Calculated properties

[binary-encounter-Bethe (BEB) theory on G0W0 levels//ωB97X-D3(BJ)] gaseous ZrMeCl3, name: trichloro(methyl)zirconium (remark: not checked against measurements): total electron ionization cross section at 100 eV = 16.9 Å², total electron ionization cross section at 200 eV = 13.1 Å², total electron ionization cross section at 500 eV = 7.54 Å², total electron ionization cross section at 1000 eV = 4.53 Å²
[binary-encounter-Bethe (BEB) theory on G0W0 levels//ωB97X-D3(BJ)] gaseous TiF4(C2H4), name: (ethylene)tetrafluorotitanium (remark: not checked against measurements): total electron ionization cross section at 100 eV = 12.9 Å², total electron ionization cross section at 200 eV = 11.3 Å², total electron ionization cross section at 500 eV = 7.29 Å², total electron ionization cross section at 1000 eV = 4.59 Å²
[binary-encounter-Bethe (BEB) theory on G0W0 levels//ωB97X-D3(BJ)] gaseous VOF2, name: difluorooxovanadium (remark: not checked against measurements): total electron ionization cross section at 100 eV = 7.09 Å², total electron ionization cross section at 200 eV = 6.49 Å², total electron ionization cross section at 500 eV = 4.30 Å², total electron ionization cross section at 1000 eV = 2.74 Å²
[binary-encounter-Bethe (BEB) theory on G0W0 levels//ωB97X-D3(BJ)] gaseous ZrCl(OMe)3, name: chlorotrimethoxozirconium (remark: not checked against measurements): total electron ionization cross section at 100 eV = 22.2 Å², total electron ionization cross section at 200 eV = 18.0 Å², total electron ionization cross section at 500 eV = 10.7 Å², total electron ionization cross section at 1000 eV = 6.54 Å²
[binary-encounter-Bethe (BEB) theory on G0W0 levels//ωB97X-D3(BJ)] gaseous AsF2Cl, name: chlorodifluoroarsine (remark: not checked against measurements): total electron ionization cross section at 100 eV = 8.51 Å², total electron ionization cross section at 200 eV = 7.14 Å², total electron ionization cross section at 500 eV = 4.39 Å², total electron ionization cross section at 1000 eV = 2.71 Å²
[binary-encounter-Bethe (BEB) theory on G0W0 levels//ωB97X-D3(BJ)] gaseous SnCl3(OSiH3), name: trichloro(siloxo)tin (remark: not checked against measurements): total electron ionization cross section at 100 eV = 17.8 Å², total electron ionization cross section at 200 eV = 13.8 Å², total electron ionization cross section at 500 eV = 7.92 Å², total electron ionization cross section at 1000 eV = 4.75 Å²